Computed values

## an isolated pair of neutral Sr and Ba atoms, lowest electronic state found, positive if the Ba end is positive
scalar-relativistic r2SCAN results
dipole at 0.35 Å internuclear separation: -2.70 D
dipole at 0.4 Å internuclear separation: -1.14 D
dipole at 0.45 Å internuclear separation: -1.93 D
dipole at 0.5 Å internuclear separation: -1.86 D
dipole at 0.6 Å internuclear separation: -1.68 D
dipole at 0.7 Å internuclear separation: 0.07 D

## Ti<sub>2</sub>AlC MAX phase (P6<sub>3</sub>/mmc), structure optimized with r2SCAN
PBEsol + Boltzmann transport with a constant mean free path results
remark: the same calculation in r2SCAN missed its lab check; so anisotropic that a polycrystal's value can lie far from the mean
n<sub>H</sub>(295 K) from the magnitude of the mean Hall coefficient: 13.8 ×10²² cm⁻³
μ<sub>H</sub>/λ at 295 K (mean free path λ in nm): 0.268 cm² V⁻¹ s⁻¹

## clean GaAs(001)-c(4×4)α surface, neutral P atom on As's site, A = 1.28 nm² per surface cell
r2SCAN+rVV10 results
average phosphorus–host bond length in the first atomic layer of the surface: 2.38 angstrom
mean length of the P atom's bonds to the host (in the second atomic layer (a fourfold site)): 2.38 Å
mean length of the P atom's bonds to the host (in the second atomic layer (a fourfold site next to two anions)): 2.41 Å
mean length of the P atom's bonds to the host (in the second atomic layer (a threefold site)): 2.34 Å
mean length of the P atom's bonds to the host (in the second atomic layer (a threefold site next to one anion)): 2.35 Å
mean length of the P atom's bonds to the host (in the fourth atomic layer): 2.36 Å

## 3C-SiC crystal (F-43m) with 1.5×10²¹ bismuth atoms per cubic centimeter incorporated on 3.12% of its silicon sites, periodically doped with neutral impurities, r2SCAN cell parameters from before doping, excluding SOC
TASK on r2SCAN geometries results
remark: not checked against measurements
ratio of doped to pristine band group velocity at the Fermi level, with supercell folding corrected for: 0.98
Fermi-surface spectral weight of the unfolded band: 97 %
contribution of bismuth orbitals to the band on the Fermi surface (FS): 4.7 %
Fermi-surface band character from the original atom on the dopant site, before substitution: 2.3 %